Calculated properties

formula  space group  case  functional  remark  E_form [eV]
GaTiMg2  P4/mmm  neutral Ti vacancy defect, 32-atom cell, from the pure elements  PET-OMat-S (machine-learned potential)  -  1.1
WNb3  R-3m  neutral W vacancy defect, 32-atom cell, Nb-rich  r2SCAN meta-GGA  -  3.4
Pd6MnHf  P4/mmm  neutral Mn vacancy defect, 32-atom cell, from the pure elements  DFT (PBEsol)  -  2.2
Ti2Hf2S5Se3  Pm  neutral S vacancy defect (site 4 of 5), 24-atom cell, from the pure elements  SevenNet-0+D3(BJ) (machine-learned potential)  -  3.0
AlGa7N6P2  Cm  neutral N vacancy defect (site 2 of 6), 32-atom cell, from the pure elements  HSE06 hybrid DFT  doubtful: it includes the strain energy of another functional's geometry  4.3
SnAu6Pd  P-6m2  neutral Au vacancy defect (site 2 of 2), 24-atom cell, from the pure elements  AM05  doubtful: it includes the strain energy of another functional's geometry  1.0
Zn5CdMgO7  R3m  neutral Cd on the Zn site (site 3 of 5), 42-atom cell, from the pure elements  DFT (PBEsol)  -  1.1
Ir6RuV  P4/mmm  neutral Ir on the Ru site, 32-atom cell, from the pure elements  vdW-DF-cx  doubtful: it includes the strain energy of another functional's geometry  0.1
NiRh2Ti  P4/mmm  neutral Ni on the Rh site, 32-atom cell, from the pure elements  PET-OMat-S (machine-learned potential)  -  0.2
Cd2Zn6S5Se3  P3m1  neutral S-on-Se antisite (next to 4 Cd), 48-atom cell, from the pure elements  PET-OMat-S+D3(BJ) (machine-learned potential)  -  -0.4
InLa5Te4  I4/m  neutral La vacancy defect (next to 1 In and 5 Te), 30-atom cell, from the pure elements  MACE-MPA-0 (machine-learned potential)  -  2.2
Ta4Ti3SiC4  P3m1  neutral Si on the C site (site 2 of 4), 48-atom cell, from the pure elements  optPBE-vdW  doubtful: it includes the strain energy of another functional's geometry  4.3
In2S5  Cc  neutral S vacancy defect (site 3 of 5), 28-atom cell, In-rich  PBEsol+D3(BJ)  doubtful: it includes the strain energy of another functional's geometry  0.3
W3TaS2Se6  Pmm2  neutral W on the S site, 24-atom cell, from the pure elements  vdW-DF2  doubtful: it includes the strain energy of another functional's geometry  4.2
YAgSnTe3  P21/m  neutral Te vacancy (next to 2 Sn and 3 Y), 24-atom cell, from the pure elements  BLYP  doubtful: it includes the strain energy of another functional's geometry  2.3
Y10In3Te3  P-62m  neutral In-on-Y antisite (next to 2 In, 3 Te and 10 Y), 32-atom cell, from the pure elements  r2SCAN meta-GGA  -  1.2
Sr8In2P  P-1  neutral Sr vacancy (7-fold site), 33-atom cell, from the pure elements  HSE06 hybrid DFT  doubtful: it includes the strain energy of another functional's geometry  1.6
Ga2InB2As5  Cm  neutral As vacancy defect (site 1 of 5), 30-atom cell, from the pure elements  HSE06 hybrid DFT  doubtful: it includes the strain energy of another functional's geometry  0.7
SnHf2S6  -  neutral Hf vacancy defect in a sheet, 36-atom cell, from the pure elements  HSE06 hybrid DFT  -  7.6
Ga3N2P  P3m1  neutral Ga vacancy (next to 1 N), 24-atom cell, from the pure elements  r2SCAN meta-GGA  -  1.8
Ni2Co7  P-31m  neutral Co vacancy defect (next to 6 Co and 6 Ni), 27-atom cell, Ni-rich  r²SCAN+rVV10  -  2.1
Al2Cs2P2O9  P-1  neutral Al vacancy defect, 45-atom cell, from the pure elements  HSE06 hybrid DFT  doubtful: it includes the strain energy of another functional's geometry  13.6
Ge4Se3Te  Pm  neutral Se on the Te site, 32-atom cell, from the pure elements  DFT-LDA  doubtful: it includes the strain energy of another functional's geometry  -0.3
In8P7Sb  R3m  neutral Sb on the P site (site 2 of 7), 48-atom cell, from the pure elements  MACE-MPA-0+D3(BJ) (machine-learned potential)  -  0.4